First-principles data

According to Boltzmann equation in PBEsol, bunsenite (NiO) (temperature: 300, grain: 20) has a phonon ⟨Γ/ω⟩ at 300 K (PBEsol, BTE) of 2.05 % and an interband tunnelling share of κ_lat at 300 K (Boltzmann equation, PBEsol functional) of 1.33 %. According to Boltzmann equation in PBEsol, Cs2GeO3 in No. 12 (temperature: 300) has a phonon ⟨Γ/ω⟩ at 300 K (PBEsol, BTE) of 10.41 %. According to Boltzmann equation in PBEsol, BaSnGeSbAs in No. 77 (temperature: 300) has a phonon ⟨Γ/ω⟩ at 300 K (PBEsol, BTE) of 4.10 % and an interband tunnelling share of κ_lat at 300 K (Boltzmann equation, PBEsol functional) of 38.77 %.